DFT results

When the Mg-Cu-Sn compound MgCuSn (space group F-43m, No. 216) is calculated with r²SCAN+SOC, the density of states within about 0.2 eV of the Fermi level is 0.335 states/eV per atom and the mean Fermi velocity is 9.977 10⁵ m/s.

We ran HSE06 hybrid DFT on L12 HfPt3 (space group Pm-3m) and found that its density of states within about 0.2 eV of the Fermi level is 0.048 states/eV per atom.

When Si7C (space group P-4m2, No. 115) (-2.4% biaxial strain parallel to (110)) is calculated with mBEEF, the density of states within about 0.2 eV of the Fermi level is 0.025 states/eV per atom, the energy relative to the unstrained cell is 14.45 meV/atom and the mean in-plane stress, positive in tension is -5.701 GPa.

When the niobium molybdenum silicide NbMo4Si (space group Amm2, No. 38) (uniaxial strain ε = -1% along [001]) is calculated with AM05, the density of states within about 0.2 eV of the Fermi level is 0.825 states/eV per atom.

We ran r2SCAN meta-GGA on the V-Pd-Ag compound VPd2Ag (space group P4/mmm, No. 123) and found that its density of states within about 0.2 eV of the Fermi level is 0.905 states/eV per atom, its mean Fermi velocity is 3.410 10⁵ m/s, its shear modulus (Hill average) is 57.60 GPa, its Young's modulus (Hill average) is 154.6 GPa, its elastic constant C11 is 274.7 GPa and its elastic constant C12 is 91.98 GPa.

When the Rh-Pt-Zn compound RhPt2Zn4 (space group I4/mmm, No. 139) is calculated with sX-LDA (remark: doubtful), the density of states within about 0.2 eV of the Fermi level is 0.281 states/eV per atom.

We ran HSE06 hybrid DFT on Sc2HfCu (space group P4/mmm) (-1% uniaxial strain along [001]) and found that its density of states within about 0.2 eV of the Fermi level is 0.888 states/eV per atom, its mean Fermi velocity is 2.975 10⁵ m/s, its energy relative to the unstrained cell is 0.586 meV/atom and its uniaxial stress, positive in tension is -1.051 GPa.

When SnHfS2Te2 (space group P3m1, No. 156) is calculated with LDA (VWN), the density of states within about 0.2 eV of the Fermi level is 0.248 states/eV per atom.

We ran HSE06 hybrid DFT on the Ni-Cu-In compound NiCuIn4 (space group P4/mmm, No. 123) (under an applied pressure of 6 GPa) and found that its density of states within about 0.2 eV of the Fermi level is 0.277 states/eV per atom.

We ran TM on the titanium vanadium silicide TiVSi2 (space group P2/m, No. 10) and found that its density of states within about 0.2 eV of the Fermi level is 0.690 states/eV per atom and its mean Fermi velocity is 3.570 10⁵ m/s.

When CaLuGaSi (space group Amm2) (on the lattice of CaLaGaSi) is calculated with SCAN, the density of states within about 0.2 eV of the Fermi level is 0.611 states/eV per atom.

We ran r2SCAN meta-GGA on W3NbCN3 (space group Amm2, No. 38) and found that its density of states within about 0.2 eV of the Fermi level is 0.346 states/eV per atom.

We ran DFT-LDA on Heusler Co2MnSb (space group Fm-3m, No. 225) and found that its density of states within about 0.2 eV of the Fermi level is 1.062 states/eV per atom, its mean Fermi velocity is 2.241 10⁵ m/s, its spin polarisation near the Fermi level is -53.61 % and its largest spin moment on one atom is 3.207 μB.

We ran r²SCAN-L on the tungsten vanadium carbide W4VC5 (space group P-6m2, No. 187) and found that its density of states within about 0.2 eV of the Fermi level is 0.328 states/eV per atom.

When the yttrium gold silicide YAu2Si2 (space group I4/mmm, No. 139) is calculated with WC, the density of states within about 0.2 eV of the Fermi level is 0.239 states/eV per atom.

When the Ir-Cu compound IrCu3 (space group P-6m2, No. 187) is calculated with vdW-DF-C09, the density of states within about 0.2 eV of the Fermi level is 0.625 states/eV per atom.